With RPBE//r2SCAN+rVV10, we obtain for the etch step (*O)3SiH + HF(g) + HF(g) → (*O)2SiHF + *OH + HF(g) (HF breaking the Si-O back bond, with a second HF as the proton's relay) on α-cristobalite SiO2(101) with 4.9 Si-H per nm² (1.63 nm² surface cell) (remark: not checked against measurements) an energy of co-adsorption of both molecules prior to reaction (exothermic negative) of -0.26 eV, an overall reaction energy (isolated reactants to isolated products) of 0.51 eV, an E(separated products) − E(separated reactants) at the best site found of -0.11 eV and an energy of reaction from infinitely separated reactants to surface-bound products prior to desorption of 0.36 eV.

Calculations on the etch step (*Si)3SiF + HF(g) + H2O(g) → (*Si)2SiF2 + *SiH + H2O(g) (HF breaking the Si-Si back bond, with H2O as the proton's relay) on Si(111) whose top-layer Si atoms each carry one H (1.15 nm² surface cell) with ωB97M-V//r2SCAN+rVV10 (remark: not checked against measurements) yield an E_ads of both molecules together before reaction (negative if bound) of -0.76 eV.